Relaxed structures from a DFT study of the etch step (*O)(*Si)(*SiF)SiF + F(g) → (*O)(*SiF)SiF2 + *Si• (F• breaking the Si-Si back bond; O inserted in one of its back bonds) on Si(100)-(2×1), with one F on each dimer atom

They can include metastable forms and reference structures, such as a clean host or a free molecule. Learned potentials proposed many of the starting structures, and made any amorphous part.

A slab (F9H16OSi56, net moment 1 μB), relaxed in r2SCAN+rVV10 with the first 32 atoms held:
82
Lattice="10.8715 0 0 0 10.8715 0 0 0 25" pbc="T T F"
H 0.806 0.806 6.004
H 6.24 0.804 6
H 1.912 1.912 6.004
H 7.35 1.914 6
H 3.523 3.523 6.004
H 8.957 3.522 6
H 4.63 4.63 6.004
H 10.068 4.632 6
H 0.804 6.24 6
H 6.241 6.241 6.004
H 1.914 7.35 6
H 7.348 7.348 6.004
H 3.522 8.957 6
H 8.959 8.959 6.004
H 4.632 10.068 6
H 10.066 10.066 6.004
Si 0 0 6.927
Si 5.436 0 6.927
Si 2.718 2.718 6.927
Si 8.154 2.718 6.927
Si 0 5.436 6.927
Si 5.436 5.436 6.927
Si 2.718 8.154 6.927
Si 8.154 8.154 6.927
Si 4.077 1.359 8.286
Si 9.513 1.359 8.286
Si 1.359 4.077 8.286
Si 6.795 4.077 8.286
Si 4.077 6.795 8.286
Si 9.513 6.795 8.286
Si 1.359 9.513 8.286
Si 6.795 9.513 8.286
Si 8.132 0.02 9.644
Si 5.451 2.7 9.643
Si 10.857 2.736 9.645
Si 8.182 5.414 9.646
Si 2.694 5.457 9.643
Si 0.019 8.13 9.643
Si 5.421 8.162 9.642
Si 2.733 10.864 9.634
Si 1.359 1.361 10.942
Si 4.065 4.073 10.931
Si 6.79 6.775 10.939
Si 9.505 9.502 10.927
Si 4.075 9.519 11.036
Si 6.788 1.361 11.069
Si 9.53 4.078 11.075
Si 1.355 6.79 11.076
Si 10.862 10.864 12.249
Si 2.715 2.729 12.278
Si 5.407 5.425 12.271
Si 8.145 8.145 12.261
Si 2.706 8.189 12.429
Si 5.427 10.853 12.445
Si 8.15 2.73 12.45
Si 0.011 5.433 12.495
Si 4.219 6.884 13.629
Si 9.548 1.29 13.701
Si 4.007 1.382 13.715
Si 6.735 4.14 13.726
Si 9.444 6.849 13.739
Si 6.852 9.461 13.725
Si 1.289 9.569 13.725
Si 1.389 3.976 13.773
O 2.412 4.766 14.835
Si 2.193 0.489 14.947
Si 7.635 5.945 14.947
Si 10.357 8.659 14.929
Si 8.65 10.374 14.927
Si 0.443 2.172 14.953
Si 5.199 2.927 15.022
Si 5.948 7.679 14.958
Si 3.495 4.265 15.949
F 5.985 2.16 16.193
F 2.607 0.085 16.439
F 10.858 2.549 16.44
F 8.02 5.537 16.447
F 5.55 8.103 16.445
F 10.752 8.275 16.434
F 8.278 10.762 16.433
F 4.016 5.547 16.708
F 2.73 3.363 17.002

A slab (F9H16OSi56), relaxed in r2SCAN+rVV10 with the first 32 atoms held:
82
Lattice="10.8715 0 0 0 10.8715 0 0 0 25" pbc="T T F"
H 0.806 0.806 6.004
H 6.24 0.804 6
H 1.912 1.912 6.004
H 7.35 1.914 6
H 3.523 3.523 6.004
H 8.957 3.522 6
H 4.63 4.63 6.004
H 10.068 4.632 6
H 0.804 6.24 6
H 6.241 6.241 6.004
H 1.914 7.35 6
H 7.348 7.348 6.004
H 3.522 8.957 6
H 8.959 8.959 6.004
H 4.632 10.068 6
H 10.066 10.066 6.004
Si 0 0 6.927
Si 5.436 0 6.927
Si 2.718 2.718 6.927
Si 8.154 2.718 6.927
Si 0 5.436 6.927
Si 5.436 5.436 6.927
Si 2.718 8.154 6.927
Si 8.154 8.154 6.927
Si 4.077 1.359 8.286
Si 9.513 1.359 8.286
Si 1.359 4.077 8.286
Si 6.795 4.077 8.286
Si 4.077 6.795 8.286
Si 9.513 6.795 8.286
Si 1.359 9.513 8.286
Si 6.795 9.513 8.286
Si 8.132 0.019 9.638
Si 10.859 2.735 9.634
Si 2.704 5.447 9.638
Si 8.156 5.418 9.649
Si 0.033 8.121 9.639
Si 5.424 8.168 9.637
Si 2.738 10.854 9.644
Si 5.449 2.713 9.652
Si 1.369 1.373 10.942
Si 9.521 9.503 10.911
Si 4.085 4.115 10.975
Si 9.512 4.074 11.047
Si 6.76 6.789 10.971
Si 6.777 1.356 11.066
Si 1.376 6.772 11.074
Si 4.087 9.505 11.057
Si 8.17 8.149 12.243
Si 0.008 10.858 12.229
Si 2.723 2.742 12.284
Si 8.156 2.713 12.421
Si 5.375 5.491 12.351
Si 2.764 8.121 12.435
Si 10.865 5.417 12.451
Si 5.428 10.861 12.465
Si 9.515 1.239 13.683
Si 4.01 1.408 13.738
Si 1.277 3.908 13.743
Si 6.759 4.149 13.71
Si 9.473 6.846 13.711
Si 6.874 9.449 13.7
Si 1.319 9.545 13.691
Si 3.977 6.998 14.214
Si 2.195 0.465 14.93
Si 0.405 2.093 14.922
Si 7.691 5.934 14.934
Si 10.395 8.643 14.915
Si 8.657 10.327 14.914
Si 5.112 3.079 14.976
O 2.084 4.651 14.977
Si 6.054 7.703 15.012
Si 3.65 4.935 15.337
F 2.935 7.674 15.331
F 2.589 0.083 16.431
F 0.026 2.519 16.417
F 5.671 2.503 16.361
F 8.112 5.509 16.418
F 10.778 8.263 16.418
F 8.282 10.748 16.41
F 5.906 8.173 16.538
F 3.738 5.257 16.888

A slab (F9H16OSi56, net moment 1 μB), relaxed in r2SCAN+rVV10 with the first 32 atoms held:
82
Lattice="10.8715 0 0 0 10.8715 0 0 0 25" pbc="T T F"
H 0.806 0.806 6.004
H 6.24 0.804 6
H 1.912 1.912 6.004
H 7.35 1.914 6
H 3.523 3.523 6.004
H 8.957 3.522 6
H 4.63 4.63 6.004
H 10.068 4.632 6
H 0.804 6.24 6
H 6.241 6.241 6.004
H 1.914 7.35 6
H 7.348 7.348 6.004
H 3.522 8.957 6
H 8.959 8.959 6.004
H 4.632 10.068 6
H 10.066 10.066 6.004
Si 0 0 6.927
Si 5.436 0 6.927
Si 2.718 2.718 6.927
Si 8.154 2.718 6.927
Si 0 5.436 6.927
Si 5.436 5.436 6.927
Si 2.718 8.154 6.927
Si 8.154 8.154 6.927
Si 4.077 1.359 8.286
Si 9.513 1.359 8.286
Si 1.359 4.077 8.286
Si 6.795 4.077 8.286
Si 4.077 6.795 8.286
Si 9.513 6.795 8.286
Si 1.359 9.513 8.286
Si 6.795 9.513 8.286
Si 8.132 0.02 9.644
Si 5.451 2.7 9.643
Si 10.857 2.736 9.645
Si 8.182 5.414 9.646
Si 2.694 5.457 9.643
Si 0.019 8.129 9.643
Si 5.421 8.162 9.642
Si 2.733 10.864 9.634
Si 1.359 1.361 10.942
Si 4.065 4.073 10.931
Si 6.79 6.775 10.939
Si 9.505 9.502 10.927
Si 4.076 9.519 11.036
Si 6.788 1.361 11.069
Si 9.53 4.078 11.076
Si 1.355 6.79 11.076
Si 10.863 10.864 12.249
Si 2.715 2.729 12.277
Si 5.407 5.425 12.271
Si 8.145 8.145 12.261
Si 2.706 8.189 12.429
Si 5.427 10.853 12.446
Si 8.15 2.73 12.45
Si 0.012 5.433 12.496
Si 4.219 6.883 13.629
Si 9.547 1.29 13.702
Si 4.006 1.382 13.715
Si 6.735 4.14 13.726
Si 9.444 6.848 13.739
Si 6.852 9.461 13.726
Si 1.289 9.568 13.725
Si 1.389 3.975 13.774
O 2.412 4.764 14.837
Si 2.194 0.488 14.947
Si 7.635 5.945 14.947
Si 10.357 8.658 14.929
Si 8.65 10.373 14.927
Si 0.443 2.171 14.953
Si 5.199 2.927 15.021
Si 5.948 7.679 14.958
Si 3.496 4.265 15.951
F 5.986 2.159 16.192
F 2.608 0.084 16.439
F 10.859 2.55 16.44
F 8.02 5.537 16.447
F 5.55 8.103 16.445
F 10.753 8.275 16.434
F 8.277 10.762 16.433
F 4.017 5.547 16.709
F 2.732 3.364 17.005
